reactant complex (RC) for the ligand-exchange reaction WH2Br3 + BH3 → WH3Br2 + BH2Br in the gas phase, doublet spin state
functional: ωB97X-D3(BJ)
W-Br distance (bond that the reaction breaks): 2.43 Å
W-Br Mayer bond order (bond that the reaction breaks): 1.14
B-H distance (bond that the reaction breaks): 1.28 Å
B-H Mayer bond order (bond that the reaction breaks): 0.62
W-H distance (bond that the reaction forms): 1.92 Å
W-H Mayer bond order (bond that the reaction forms): 0.32

gas-phase TS for protolytic formation of W(OH)2Br3 from W(OH)Br4 and H2O with release of HBr, on the doublet surface
functional: ωB97X-D3(BJ)
W-Br distance (breaking bond): 2.84 Å
W-Br Mayer bond order (breaking bond): 0.44
H-O distance (breaking bond): 1.46 Å
H-O Mayer bond order (breaking bond): 0.21
W-O distance (forming bond): 1.98 Å
W-O Mayer bond order (forming bond): 0.90